DFT results

At the DFT (LDA) level, the lithium cadmium chloride LiCdCl3 [Pm-3m] shows a m_e* of 0.24 m_e.
At the r2SCAN+D3(BJ)-ATM level, the scandium lutetium aluminum oxide ScLu2AlO6 [C2/m] shows a m_e* of 0.62 m_e.
At the DFT (PBEsol) level, zirconium orthogermanate [Cmmm] shows a m_e* of 0.37 m_e.
According to DFT (r2SCAN), the strontium bismuth silver selenide SrBiAgSe3 [Cmcm] has a m_e* of 0.30 m_e.
According to DFT (LDA), KRbCdSnCl6 [R3] has a m_e* of 0.43 m_e.
At the BEEF-vdW level, AlB2P2Sb [P3m1] (remark: doubtful) shows a m_e* of 0.23 m_e.
At the DFT (r2SCAN) level, Y2Ga3N5 [Imm2] shows a m_e* of 0.88 m_e.
At the DFT (PBEsol) level, Ba2MgS2I2 [I4/mmm] shows a m_e* of 0.48 m_e.
At the DFT (r2SCAN) level, the lanthanum aluminum selenide LaAlSe2 [Pmn21] shows a m_e* of 0.94 m_e.
At the DFT (PBEsol) level, ordered K0.5Rb1.5GeAs2 [Cm] (remark: doubtful) shows a m_e* of 0.97 m_e.
At the DFT (PBEsol) level, Ag3SnF7 [Cm] shows a m_e* of 0.49 m_e.
According to DFT (r2SCAN), the zinc thallium selenide ZnTl2Se4 [I-4] has a m_e* of 0.08 m_e.
At the DFT (r2SCAN) level, MgCd4O5 [I-4] shows a m_e* of 0.15 m_e.
According to rVV10, Mg2In2S2Se3 [P-3m1] has a m_e* of 0.10 m_e.
At the mTASK level, the zinc indium zirconium nitride ZnIn2ZrN4 [I-4] shows a m_e* of 0.41 m_e.
At the DFT (r2SCAN) level, ordered BeCd0.5Zn0.5SeS [C2] shows a m_e* of 0.23 m_e.
At the DFT (LDA) level, InGaS2Se [Cmc21] shows a m_e* of 0.15 m_e.
According to DFT (PBEsol), Ba2MgS3 [P-3m1] has a m_e* of 0.43 m_e.
According to hybrid DFT (HSE06), the cesium iridium selenide CsIrSe2 [P63/mmc] has a m_e* of 0.32 m_e.
According to DFT (LDA), the cesium potassium copper arsenide CsK2Cu3As2 [R-3m] has a m_e* of 0.25 m_e.
According to DFT (PBEsol), ordered Mg0.4Zn0.6Se [I-4m2] has a m_e* of 0.13 m_e.
At the MVS level, Zn6GeO8 [Fm-3m] shows a m_e* of 0.26 m_e.
According to DFT (PBEsol), the rubidium zinc indium bromide RbZnInBr6 [P312] has a m_e* of 0.50 m_e.
According to r2SCAN+rVV10, Cs3Cd2Cl7 [I4/mmm] has a m_e* of 0.45 m_e.
At the DFT (r2SCAN) level, Ba2SrS3 [P-3m1] shows a m_e* of 0.44 m_e.
According to hybrid DFT (HSE06), ordered Ga0.75In0.25P0.75Sb0.25 [Amm2] has a m_e* of 0.11 m_e.
At the hybrid DFT (HSE06) level, the beryllium cadmium zinc sulfide Be2CdZn2S5 [R3m] shows a m_e* of 0.26 m_e.
At the vdW-DF-C09 level, the lithium zinc tin sulfide Li2ZnSnS4 [I-42m] shows a m_e* of 0.26 m_e.
According to HLE16, the indium aluminum phosphide In5Al2P7 [R3m] has a m_e* of 0.14 m_e.
According to HLE16, KTlS5 [Cm] has a m_e* of 1.21 m_e.
According to DFT (PBEsol), ordered Cd0.6Mg0.4S0.8Te0.2 [R3m] has a m_e* of 0.15 m_e.
At the DFT (r2SCAN) level, the tin zinc selenide SnZn3Se4 [R3m] shows a m_e* of 0.62 m_e.